First-principles data

[rev-vdW-DF2] a parallel bilayer of CdI2-type ZnI2 in AbC CaB stacking, sites lettered from the bottom, anions in capitals (remark: not checked against measurements; sensitive to the choice of valence shells): E_rel (reference: AbC AbC stacking) = 70.91 meV per unit cell, interlayer distance between facing atomic planes = 4.156 angstrom
[optB86b-vdW] HfSSe/SnS2 van der Waals bilayer midway between AbC AbC and AbC BcA stacking, upper HfSSe layer with Se facing SnS2, S facing vacuum and Hf in between, stacking listed bottom to top, anions in uppercase, layers strained to a common in-plane lattice constant (remark: not checked against measurements; sensitive to the choice of valence shells): E_rel (reference: AbC AbC stacking) = 24.32 meV per unit cell, interlayer distance between facing atomic planes = 3.137 angstrom
[r2SCAN+rVV10] a parallel bilayer of CdI2-type PbCl2 in AbC BcA stacking, sites lettered from the bottom, anions in capitals (remark: not checked against measurements): E_rel (reference: AbC AbC stacking) = -28.33 meV per unit cell
[optB86b-vdW] a bilayer of HfSSe (Se-Hf-S from the bottom) on HfS2 in AbC CaB stacking, sites lettered from the bottom, anions in capitals, strained to a common lattice (remark: not checked against measurements; sensitive to the choice of valence shells): E_rel (reference: AbC AbC stacking) = 78.33 meV per unit cell, interlayer distance between facing atomic planes = 3.568 angstrom
[rev-vdW-DF2] a bilayer of HfSSe (S-Hf-Se from the bottom) on ZrS2 in AbC CaB stacking, sites lettered from the bottom, anions in capitals, strained to a common lattice (remark: not checked against measurements; sensitive to the choice of valence shells): E_rel (reference: AbC AbC stacking) = 75.27 meV per unit cell, interlayer distance between facing atomic planes = 3.466 angstrom
[HSE06-D3(BJ) on r2SCAN+rVV10 geometries] parallel bilayer of CdCl2 in AbC CaB stacking, site letters run upward through the stack, cations lowercase and anions uppercase (remark: not checked against measurements; sensitive to the layer spacing, which this method didn't relax): E_rel (reference: AbC AbC stacking) = 67.68 meV per unit cell
[r2SCAN+rVV10] a parallel bilayer of MgBr2 on ZrSe2 with its upper layer shifted 7/12 of the cell's long diagonal from AbC CaB stacking, sites lettered from the bottom, anions in capitals, strained to a common lattice, AbC AbC is at 1/3 (remark: not checked against measurements): E_rel (reference: AbC AbC stacking) = 14.25 meV per unit cell, interlayer distance between facing atomic planes = 3.336 angstrom, change in electrostatic potential from the bottom vacuum to the top vacuum = 83.6 mV
[r2SCAN+rVV10] a parallel bilayer of CdI2-type ZnBr2 on ZrSe2 with its upper layer shifted 5/12 of the cell's long diagonal from AbC CaB stacking, sites lettered from the bottom, anions in capitals, strained to a common lattice, AbC AbC is at 1/3 (remark: not checked against measurements): E_rel (reference: AbC AbC stacking) = 8.67 meV per unit cell, interlayer distance between facing atomic planes = 3.254 angstrom, change in electrostatic potential from the bottom vacuum to the top vacuum = 103.2 mV